Compound, Symmetry, Case, Functional, Remark, Result, measured
ordered In0.5Al0.5N, Pmn2_1, "neutral Al antisite on the In site, 32-atom supercell, referenced to the pure elements", GGA-PBE, -, formation energy -2.96 eV, -
BaGa2As2, P2_1/c, "(010) face, d_slab = 20.2 Å", PBE0@PBE, -, electron affinity 3.08 eV, -
epsilon-Hf3N2, -, "(11-20) face, d_slab = 9.6 Å", r²SCAN, -, work function 3.18 eV, -
LiI, Fm-3m, "(110) surface, 6.3 Å film", LAK, -, ionization energy 5.74 eV, LiI (Fm-3m): ionisation energy = 7.3 eV (photoemission threshold)
γ-MoNi3, -, "(100) face, d_slab = 6.2 Å", GGA-PBE, doubtful: it includes the strain energy of another functional's geometry, surface energy 2.24 J/m2, -
HfTaSe4, P-3m1, "P dopant on a Se site (next to 3 Hf), 1 out of 16", optB88-vdW, -, density of states within about 0.4 eV of the Fermi level 0.372 states/eV per atom, -
Hf4N3, I4/mmm, "neutral N monovacancy (site 2 of 2), calculated in a cell of 35 atoms", vdW-DF-cx, -, density of states within about 0.4 eV of the Fermi level 0.487 states/eV per atom, -
ordered BeCdSe1.5Te0.5, Pmm2, -, r2SCAN+D3(BJ), doubtful, hole mass (harmonic mean over directions) 0.505 m_e, -
Ba2LaTaO6, C2/m, "neutral native Ta interstitial, calculated in a cell of 30 atoms", GGA-PBEsol, -, computed widest gap near the Fermi level 1.626 eV; computed gap between filled and empty levels 0.000 eV, -
WMoN2, Imm2, "(100) surface, 4.3 Å film", GGA-PBEsol, -, surface energy 2.34 J/m2, -
orthorhombic platinum silicide, Pnma, "(001) face, d_slab = 8.9 Å", GGA-PBE, -, density of states within about 0.2 eV of the Fermi level 0.389 states/eV per atom, -
Rb2SiBrI5, I4mm, "(100) face, d_slab = 3.9 Å", GGA-PBEsol, -, ionization energy 5.54 eV, -